First-principles data

## YSc₂AlN₄ in P2/m
PBE results
conduction-band effective mass: 0.22 m_0

## Cs2Zn2B2AsP3O16 in P1
PBE results
conduction-band effective mass: 0.76 m_0

## Ta₂NbVO₁₀ in Pm
SCAN results
remark: doubtful
conduction-band effective mass: 1.97 m_0

## Ba₂SrHf₂TiO₉ in Cmmm
PBEsol+U results
conduction-band effective mass: 0.67 m_0

## Zn6Se2STe3 in P31m
vdW-DF-cx results
remark: doubtful: the gap is so narrow that the bands may be inverted
conduction-band effective mass: 0.08 m_0

## ordered Ge₁.₅Sn₁.₅N₄ in Pm
PBE results
conduction-band effective mass: 0.14 m_0

## BaCaPt3O8 in R3m
LDA results
conduction-band effective mass: 1.93 m_0

## WMo3S8 in Cm, sheet, 1 layer
PBE+D3(BJ) results
conduction-band effective mass: 0.47 m_0